DFT results

| compound | symmetry | system | functional | remark | result | lab value |
|---|---|---|---|---|---|---|
| bismuthinite (bismuth sulfide) | - | - | r²SCAN+D3(BJ) | - | reciprocal of the direction-averaged inverse hole effective mass 1.761 m_e | - |
| RbKSnCl6 | I-4 | - | DFT-PBEsol | doubtful | reciprocal of the direction-averaged inverse hole effective mass 2.270 m_e | - |
| V₂MoO₈ | Cmm2 | (010) biaxial strain, ε = -1% | DFT-PBEsol | - | reciprocal of the direction-averaged inverse hole effective mass 1.840 m_e; strain energy per atom 1.882 meV/atom; average in-plane stress (σxx + σyy)/2 (tensile > 0) -2.045 GPa | - |
| Zr2SnSSe5 | Cm | - | SCAN+rVV10 | doubtful: the gap is so narrow that the bands may be inverted | reciprocal of the direction-averaged inverse hole effective mass 0.590 m_e | - |
| Pb₇STe₆ | C2/m | (001) biaxial strain, ε = +0.5% | DFT (r2SCAN) | doubtful | reciprocal of the direction-averaged inverse hole effective mass 0.144 m_e | - |
| Zr₅SnN₈ | F-43m | - | GLLB-SC | - | reciprocal of the direction-averaged inverse hole effective mass 0.748 m_e | - |
| Al₅Sb₃Se₃ | Pmm2 | uniaxial strain ∥ [010]: +2.4% | DFT (r2SCAN) | - | reciprocal of the direction-averaged inverse hole effective mass 0.287 m_e; strain energy per atom 3.667 meV/atom; axial stress under uniaxial loading (tensile positive) 1.707 GPa | - |
| W₃MoS₈ | Imm2 | P = 8 GPa | GFN1-xTB (tight binding) | - | reciprocal of the direction-averaged inverse hole effective mass 0.536 m_e | - |
| orthorhombic perovskite strontium zirconate | Pnma | biaxially strained by +3% in the (100) plane, cell otherwise fixed | DFT (r2SCAN) | doubtful | reciprocal of the direction-averaged inverse hole effective mass 7.333 m_e | - |
| HgBe₃S₃Te | P3m1 | - | TASK | - | reciprocal of the direction-averaged inverse hole effective mass 0.366 m_e | - |
| WCl6 | R-3 | at 4.5 GPa | r²SCAN+D3(BJ) | - | reciprocal of the direction-averaged inverse hole effective mass 0.696 m_e | - |
| BaCdTiSe₄ | P2₁/m | using the BaSrTiSe₄ cell parameters | DFT (r2SCAN) | doubtful: a control may not isolate what it is meant to, or may not be quite as described | reciprocal of the direction-averaged inverse hole effective mass 0.978 m_e | - |
| Li₁₀SiP₂Se₁₂ | P4₂mc | uniaxial strain ∥ [100]: +0.5% | DFT (r2SCAN) | doubtful | reciprocal of the direction-averaged inverse hole effective mass 2.724 m_e | - |
| zinc blende cadmium sulfide | F-43m | uniaxial strain ∥ [110]: +2% | mBJ | - | reciprocal of the direction-averaged inverse hole effective mass 0.568 m_e | unstrained CdS (wurtzite, P63mc): hole mass = 0.8 m_e |
| In4BP3As2 | Imm2 | - | TASK | - | reciprocal of the direction-averaged inverse hole effective mass 0.172 m_e | - |
| C₄H₁₂Br₆O₄Ta₂ | P-1 | P = 1 GPa | rVV10 | doubtful | reciprocal of the direction-averaged inverse hole effective mass 3.295 m_e | - |